With DFT-PBEsol, we obtain for an Al3Rh2Fe(1 1 0) slab [#123] (4.1 Å thick film) a γ_surf of 2.17 J m-2.
With DFT-PBEsol, we obtain for the Ag_Pt defect (next to 4 Mg and 8 Pt) in Pt3Mg [#65] (with 4.17% silver) an average DOS within approximately ±0.4 eV of the Fermi level of 0.635 states/eV per atom.
With hybrid DFT (HSE06), we obtain for a Zr5Mg4(1 0 0) slab [#139] (18.8 Å thick film) a work function Φ of 3.24 eV.
With PBEsol+DMFT, we obtain for the O_N defect in NiCaCN [#129] (on 1 of 8 sublattice sites) a long-time d-shell moment in the paramagnet (maximum over sites) of 0.038 μB and a highest instantaneous on-site magnetic moment of the d electrons of 0.865 μB.
Calculations on a TiS(11-20) slab [#194] (4.8 Å thick film) with DFT (r2SCAN) yield a γ_surf of 1.22 J m-2.
With hybrid DFT (HSE06), we obtain for the Rh_Bi defect in Bi2O2Te [#139] (on 1 of 10 sublattice sites) (remark: doubtful: the run may have ended in a false, metastable or unconverged electronic or spin state) an average DOS within approximately ±0.4 eV of the Fermi level of 0.206 states/eV per atom, a spin polarisation in the vicinity of the Fermi level of -20.35 %, a net magnetic moment of the simulation cell (spin only) of 1.621 μB and a largest atomic spin magnetic moment of 0.721 μB.
With hybrid DFT (HSE06), we obtain for the neutral V_Al defect in AlKSiO4 [#82] (28-atom supercell, referenced to the pure elements) (remark: doubtful: it includes the strain energy of another functional's geometry) a formation energy of 14.47 eV.
With MACE-MPA-0 (machine-learned potential), we obtain for B substituting for Si (site 3 of 4) in SiGe [R3] (1 in 24) a substitution energy E_sub of 1.13 eV.
With r2SCAN+SOC, we obtain for the Pb_Mg defect in PtRh2Mg [#123] (on 1 of 8 sublattice sites) a substitution energy E_sub of 1.79 eV.
With DFT-PBEsol, we obtain for the (001) surface of Pd8CuSi2 [Immm] (11.4 Å film) a work function Φ of 5.14 eV.
Calculations on the Fe_Mn defect in GaCr3Mn2S8 [#166] (on 1 of 4 sublattice sites) with MACE-MPA-0 (machine-learned potential) yield a substitution energy E_sub of 1.04 eV.
Calculations on Sb substituting for Sn (site 1 of 4) in SrY2Sn9 [P4/mmm] (1 in 18) with hybrid DFT (HSE06) yield an average DOS within approximately ±0.4 eV of the Fermi level of 0.443 states/eV per atom.
Calculations on PtPd2Nb2 [#63] with DFT (r2SCAN) yield a calculated density of 12.35 g/cm^3, a mean nearest-neighbour distance of 2.777 Å, a length of lattice vector a of 3.995 Å, a b of 20.04 Å, a unit cell dimension c of 3.989 Å and a mean separation ⟨d⟩ between platinum and its 12 closest neighbors of 2.826 Å.
With r2SCAN+rVV10, we obtain for NiZrB4 [#65] an average DOS within approximately ±0.4 eV of the Fermi level of 0.289 states/eV per atom.
Calculations on NiYMg2 [#63] with DFT-PBEsol yield a volume of 20.2 A^3/atom.
With r2SCAN+D3(BJ), we obtain for Ru2Ba3O7 [#139] an average DOS within approximately ±0.4 eV of the Fermi level of 0.275 states/eV per atom, a spin polarisation in the vicinity of the Fermi level of -71.24 % and a largest atomic spin magnetic moment of 1.317 μB.